ordered Cs<sub>0.5</sub>Rb<sub>0.5</sub>VN<sub>2</sub> [F-43m]
functional: RPA@r2SCAN
remark: doubtful: the cell and its end members may not have kept one structure
ΔH<sub>mix</sub> relative to RbVN<sub>2</sub> (Fd-3m) and CsVN<sub>2</sub> (Fd-3m): -2.918 meV/atom